DFT results

Compound & Case & Method & Si···Cl separation in the bond undergoing cleavage [Å] & Si-Cl Mayer bond order (breaking bond) & Si···H separation in the bond undergoing cleavage [Å] & Si-H Mayer bond order (breaking bond) & Incipient Si–H bond distance [Å] & Forming-bond Si-H Mayer BO \\
\hline
gas-phase ligand-exchange TS for SiHCl$_{3}$ + SiH$_{4}$ → SiH$_{2}$Cl$_{2}$ + SiH$_{3}$Cl & along the singlet reaction coordinate & ωB97X-D3(BJ) & 2.37 & 0.63 & 1.65 & 0.43 & 1.58 & 0.51 \\